Calculated properties

| Compound | Case | Method | Remark | E_2OH − E_molecule [eV] |
|---|---|---|---|---|
| one extra H2O molecule (intact or dissociated into two OH groups) in low-density a-InGaZnO4 (5.53 g/cm³) | at a site beside a void where it rests at charge 0 as two hydroxyls, with O bonded to Ga at 1.94 Å, In at 2.27 Å, and O bonded to Zn at 1.94 Å, In at 2.09 Å | DFT-HSE06 | a learned potential made the glass; not checked against measurements, and a related check on crystals missed; one site in one model | -0.51 |